First-principles data

According to PBEsol ΔSCF on r²SCAN+rVV10 geometries, a surface As atom (bonded to 3 Ga, and to C of the adsorbate; 0.4 Å below the adsorbate-free surface's top heavy atom) beside intact adsorbed hexafluoroacetylacetone (enol) on bare GaAs(110) (coverage 0.74 per nm²) (remark: its lab check passed, but had no case like this; its calibration, in a metal, may not carry over) has an EB(As 3d5/2) (adsorbate-free surface E_vac = 0, calibrated to one experimental line) of 46.25 eV.